crystal  system  theory  remark  outward kinetic energy left to the Al(NH2) once it has escaped (estimated after a recoil of 17.25 eV) [eV]
NH2,H-passivated AlN(10-10) (1 NH2 per outermost Al, 1 H per outermost N)  recoil ejection of Al(NH2) from the surface, center-of-mass impulse on Al(NH2) along the outward normal, with its Al atom 2.49 Å below the highest atom and 3 Al-N bonds to the substrate, cell area 0.93 nm², T = 0 K  r2SCAN molecular dynamics  not checked against measurements  1.97